O interstitial in amorphous In-Ga-Zn-O (In:Ga:Zn = 5:1:3) was studied in HISS (remark: a learned potential made the glass; not checked against measurements; it may sooner change its charge at most sites; a lower hop is often missed), where its standard deviation over sites of the lowest single-hop barrier (charge -2, the spare oxide ion moves on) equals 0.21 eV and its standard deviation over sites of the lowest single-hop barrier (charge 0, the O-O bond passes to another pair of O) equals 0.28 eV.